Simulation summary

La$_{3}$B$_{2}$N$_{4}$ [Immm, no. 71], (0 1 1) facet, top layer La, then N and, on the other side, top layer N, then La
functional: r2SCAN meta-GGA
γ$_{avg}$: 1.46 J m-2
mean surface stress (f$_{xx}$ + f$_{yy}$)/2 (tension positive): -0.5 N/m

Mo$_{5}$Ge$_{3}$ [I4/mcm, no. 140], (1 1 0) facet, top layer 2 Ge, then 2 Mo and, on the other side, top layer 2 Mo, then Ge
functional: r2SCAN meta-GGA
γ$_{avg}$: 1.87 J m-2
mean surface stress (f$_{xx}$ + f$_{yy}$)/2 (tension positive): 2.5 N/m

cubic CaAuBi, (1 1 1) facet, top layer Bi, then Au and, on the other side, top layer Ca, then Au
functional: r2SCAN+rVV10
γ$_{avg}$: 1.08 J m-2
mean surface stress (f$_{xx}$ + f$_{yy}$)/2 (tension positive): 0.7 N/m

Fe$_{2}$PdAl$_{3}$ [P4/mmm, no. 123], (0 0 1) facet, top layer Pd, then Al and, on the other side, top layer Al, then Fe, Al and Fe
functional: r2SCAN meta-GGA
γ$_{avg}$: 1.86 J m-2
mean surface stress (f$_{xx}$ + f$_{yy}$)/2 (tension positive): 1.4 N/m

Cr$_{3}$AlB$_{4}$ [Pmmm, no. 47], (0 1 0) facet, top layer Cr$_{2}$B$_{2}$, then CrAlB$_{2}$ and, on the other side, top layer CrAlB$_{2}$, then Cr$_{2}$B$_{2}$
functional: r2SCAN meta-GGA
γ$_{avg}$: 3.16 J m-2
mean surface stress (f$_{xx}$ + f$_{yy}$)/2 (tension positive): 3.0 N/m

Zr4GeP [P4/mcc], (100) surface, ending in Zr over Ge and, on the other side, ending in Zr over P
functional: r2SCAN meta-GGA
γ$_{avg}$: 2.44 J m-2
mean surface stress (f$_{xx}$ + f$_{yy}$)/2 (tension positive): 0.7 N/m

MnFeAl12 [Amm2], (011) surface, ending in Al over Al, 2 Al, 2 Al, Al and Mn and, on the other side, ending in 2 Al over 2 Al, Al and Fe
functional: r2SCAN meta-GGA
γ$_{avg}$: 1.36 J m-2
mean surface stress (f$_{xx}$ + f$_{yy}$)/2 (tension positive): 1.4 N/m

InSb$_{3}$S$_{6}$ [P2$_{1}$/m, no. 11], (1 0 0) facet, top layer S, then Sb and, on the other side, top layer Sb, then S
functional: r2SCAN+rVV10
γ$_{avg}$: 0.21 J m-2
E$_{CBM}$ − E$_{SS}$ (lowest unoccupied surface state): 0.20 eV
mean surface stress (f$_{xx}$ + f$_{yy}$)/2 (tension positive): -0.1 N/m

La$_{5}$V$_{3}$O$_{7}$Se$_{6}$ [Pmmn, no. 59], (0 1 0) facet, top layer LaVOSe$_{2}$, then O and, on the other side, top layer O, then LaOSe
functional: r2SCAN meta-GGA
γ$_{avg}$: 0.85 J m-2
mean surface stress (f$_{xx}$ + f$_{yy}$)/2 (tension positive): 2.1 N/m

SrAg$_{5}$ [P6/mmm, no. 191], (10$\bar{1}$1) facet, top layer SrAg$_{2}$, then Ag and, on the other side, top layer Ag, then Ag and Ag
functional: r2SCAN meta-GGA
γ$_{avg}$: 0.89 J m-2
mean surface stress (f$_{xx}$ + f$_{yy}$)/2 (tension positive): 0.8 N/m

Sr$_{5}$Cu$_{2}$O$_{8}$ [I4/mmm, no. 139], (1 1 0) facet, top layer a half-occupied layer of Sr, then 4 O
functional: r2SCAN meta-GGA
remark: The ionisation energy lies outside the usual range, so it may be wrong
γ$_{avg}$: 1.23 J m-2
E$_{CBM}$ − E$_{SS}$ (lowest unoccupied surface state): 0.68 eV
mean surface stress (f$_{xx}$ + f$_{yy}$)/2 (tension positive): -1.2 N/m

Ba$_{2}$AgAu$_{4}$Sb$_{3}$ [P$\bar{4}$m2, no. 115], (1 0 0) facet, top layer BaAgAu$_{2}$Sb, then BaAu$_{2}$Sb$_{2}$ and, on the other side, top layer BaAu$_{2}$Sb$_{2}$, then BaAgAu$_{2}$Sb
functional: r2SCAN+rVV10
γ$_{avg}$: 0.80 J m-2
mean surface stress (f$_{xx}$ + f$_{yy}$)/2 (tension positive): 1.5 N/m

MnFe3O5 [Cmcm], (001) surface, ending in MnO over O and, on the other side, ending in O over Fe
functional: r2SCAN+U
γ$_{avg}$: 1.16 J m-2
energy of occupied surface states above the valence band maximum: 0.32 eV
mean surface stress (f$_{xx}$ + f$_{yy}$)/2 (tension positive): -1.7 N/m

MnCoGe [P3m1, no. 156], (0001) facet, top layer Ge, then Co, Mn and Ge and, on the other side, top layer Mn, then Co
functional: r2SCAN meta-GGA
γ$_{avg}$: 1.32 J m-2
mean surface stress (f$_{xx}$ + f$_{yy}$)/2 (tension positive): 0.0 N/m

Li(O$_{2}$)$_{4}$ [R$\bar{3}$m, no. 166], (02$\bar{2}$1) facet, top layer Li, then 4 O and, on the other side, top layer 4 O, then 4 O
functional: r2SCAN meta-GGA
γ$_{avg}$: 0.26 J m-2
mean surface stress (f$_{xx}$ + f$_{yy}$)/2 (tension positive): -0.1 N/m

Lu$_{6}$FeSb$_{2}$ [P$\bar{6}$2m, no. 189], (0001) facet, top layer Lu$_{3}$Sb$_{2}$, then Lu$_{3}$Fe and, on the other side, top layer Lu$_{3}$Fe, then Lu$_{3}$Sb$_{2}$
functional: r2SCAN meta-GGA
γ$_{avg}$: 1.26 J m-2
mean surface stress (f$_{xx}$ + f$_{yy}$)/2 (tension positive): 1.0 N/m

TaV$_{2}$C [Cmcm, no. 63], (0 0 1) facet, top layer V, then V and, on the other side, top layer TaC, then V
functional: r2SCAN meta-GGA
γ$_{avg}$: 3.39 J m-2
mean surface stress (f$_{xx}$ + f$_{yy}$)/2 (tension positive): 3.4 N/m

SrRhGe$_{3}$ [I4mm, no. 107], (0 0 1) facet, top layer Sr, then Ge and, on the other side, top layer Rh, then 2 Ge
functional: r2SCAN meta-GGA
γ$_{avg}$: 1.19 J m-2
mean surface stress (f$_{xx}$ + f$_{yy}$)/2 (tension positive): 0.9 N/m

SiO2 [I-43m], (100) surface, ending in half a plane of O over O and, on the other side, ending in half a plane of O over Si
functional: r2SCAN meta-GGA
γ$_{avg}$: 1.82 J m-2
energy of occupied surface states above the valence band maximum: 2.72 eV
E$_{CBM}$ − E$_{SS}$ (lowest unoccupied surface state): 1.91 eV
mean surface stress (f$_{xx}$ + f$_{yy}$)/2 (tension positive): 0.8 N/m
experimental value: SiO2 (amorphous): mean surface energy 0.259 J/m² (296 K, surface in air, HF solution calorimetry)

CaNbO3 [Pnma], (010) surface, ending in CaO over O and, on the other side, ending in O over Nb
functional: r2SCAN meta-GGA
γ$_{avg}$: 1.34 J m-2
mean surface stress (f$_{xx}$ + f$_{yy}$)/2 (tension positive): 0.4 N/m

γ′-Ni$_{3}$Al, (1 1 0) facet, top layer 2 Ni, then NiAl and, on the other side, top layer NiAl, then 2 Ni
functional: r2SCAN meta-GGA
γ$_{avg}$: 2.51 J m-2
mean surface stress (f$_{xx}$ + f$_{yy}$)/2 (tension positive): 1.6 N/m

Mg2SeS [P3m1], (10-10) surface, ending in MgSe over MgS and, on the other side, ending in MgS over MgSe
functional: r2SCAN meta-GGA
γ$_{avg}$: 0.55 J m-2
energy of occupied surface states above the valence band maximum: 0.45 eV
mean surface stress (f$_{xx}$ + f$_{yy}$)/2 (tension positive): -0.1 N/m

YNiAl$_{4}$Ge$_{2}$ [R$\bar{3}$m, no. 166], (10$\bar{1}$1) facet, top layer Y, then Al and, on the other side, top layer Al, then Ge
functional: r2SCAN meta-GGA
γ$_{avg}$: 1.45 J m-2
mean surface stress (f$_{xx}$ + f$_{yy}$)/2 (tension positive): 1.0 N/m

Ti$_{2}$AlN [R$\bar{3}$m, no. 166], (0001) facet, top layer Ti, then N and, on the other side, top layer Al, then Ti
functional: r2SCAN meta-GGA
γ$_{avg}$: 2.10 J m-2
mean surface stress (f$_{xx}$ + f$_{yy}$)/2 (tension positive): 1.5 N/m

ScZr2N2 [Immm], (001) surface, ending in Sc over N and, on the other side, ending in N over Zr
functional: r2SCAN meta-GGA
γ$_{avg}$: 2.05 J m-2
mean surface stress (f$_{xx}$ + f$_{yy}$)/2 (tension positive): 0.2 N/m

Sc$_{4}$In$_{2}$O [I4/mmm, no. 139], (1 0 1) facet, top layer ScO, then Sc and, on the other side, top layer Sc, then In
functional: r2SCAN meta-GGA
γ$_{avg}$: 1.39 J m-2
mean surface stress (f$_{xx}$ + f$_{yy}$)/2 (tension positive): 0.0 N/m

ErTiGe [P4/nmm, no. 129], (1 0 1) facet, top layer Er, then Er and, on the other side, top layer Ti, then 2 Ge
functional: r2SCAN meta-GGA
γ$_{avg}$: 1.78 J m-2
mean surface stress (f$_{xx}$ + f$_{yy}$)/2 (tension positive): 0.7 N/m

CeSi$_{2}$P$_{6}$ [Cmc2$_{1}$, no. 36], (1 1 0) facet, top layer 2 P, then CeSiP and, on the other side, top layer P, then 2 P
functional: r2SCAN meta-GGA
γ$_{avg}$: 0.93 J m-2
mean surface stress (f$_{xx}$ + f$_{yy}$)/2 (tension positive): 0.8 N/m

Y$_{3}$MgRuIr$_{2}$Zn$_{2}$ [Amm2, no. 38], (0 3 1) facet, top layer a half-occupied layer of Zn, then Y and, on the other side, top layer a half-occupied layer of Zn, then MgZn
functional: r2SCAN meta-GGA
γ$_{avg}$: 1.43 J m-2
mean surface stress (f$_{xx}$ + f$_{yy}$)/2 (tension positive): 1.6 N/m

ordered LaSe$_{0.75}$S$_{0.25}$ [Cmmm, no. 65], (1 1 0) facet, top layer SeS, then 2 La and, on the other side, top layer 2 La, then 2 Se
functional: r2SCAN+rVV10
γ$_{avg}$: 1.41 J m-2
mean surface stress (f$_{xx}$ + f$_{yy}$)/2 (tension positive): -0.2 N/m

Hf$_{2}$MnZn [P4/mmm, no. 123], (0 0 1) facet, top layer Hf, then Mn and, on the other side, top layer Zn, then Hf
functional: r2SCAN meta-GGA
γ$_{avg}$: 1.79 J m-2
mean surface stress (f$_{xx}$ + f$_{yy}$)/2 (tension positive): 3.6 N/m

monoclinic FeGe, (1 0 0) facet, top layer Ge, then 2 Fe and, on the other side, top layer Ge, then Fe
functional: r2SCAN meta-GGA
γ$_{avg}$: 1.22 J m-2
mean surface stress (f$_{xx}$ + f$_{yy}$)/2 (tension positive): 0.5 N/m